DFT results

At the PBEsol level, a hydrogen interstitial in Al₃Sc (Pm3̄m) (remark: not checked against measurements) shows a formation energy relative to the most stable H site in the extreme Al-rich limit, where a native defect has zero formation energy of 0.15 eV.